Computed values

amorphous In-Ga oxide (In:Ga = 1:1), O atom (bonded to 3 In; 2.38 Å from the defect) at interstitial H (charge +1; as a hydroxyl; nearest metals In at 2.5 Å, Ga at 2.7 Å, In at 2.7 Å, In at 2.8 Å and Ga at 2.9 Å)
functional: DFT-r2SCAN
remark: not checked against measurements; a learned potential made the glass; without the cell's charged background, about 0.2 eV higher per unit of positive charge; with the core hole its sign may differ
ΔEB(O 1s, initial state) with respect to the pristine-film O average: -1.07 eV
initial-state chemical shift of the O 1s XPS binding energy from the same atom's defect-free value: 0.13 eV

cluster of 6 Nb atoms on a MoSe2 monolayer, unreacted with the surface
functional: rev-vdW-DF2
remark: the same calculation in r2SCAN+rVV10 missed its lab check
total energy difference, heaped or upright configuration minus flat-lying configuration: -2.36 eV

non-crystalline InGaZnO4 formed by cooling at 3 kelvin per picosecond, O atom (bonded to 1 In and 3 Zn; 3.33 Å from the defect) at interstitial H (charge -1; as H on metal; nearest metals Ga at 1.8 Å, In at 1.9 Å, Ga at 2.6 Å, In at 2.8 Å and Zn at 3.5 Å)
functional: HSE06 on r2SCAN geometries
remark: such values missed their lab check; a learned potential made the glass; usually not the lowest form at this charge; includes a lasting rearrangement of the glass
C_Q (e²qQ/h) of ¹⁷O: -3.52 MHz

gaseous butanal, O atom (bonded to C), isolated gas-phase molecule
functional: all-electron r2SCAN ΔSCF on r2SCAN+rVV10 geometries
XPS chemical shift of O 1s vs. O bonded to 2 H in H2O(g): -1.70 eV